At the GFN1-xTB (tight binding) level, Al replacing Ge (site 2 of 4) in Ge4Si3C in R3m (1/16 substitution) shows a D(E) averaged from about 0.4 eV below to about 0.4 eV above EF of 0.182 states/eV per atom.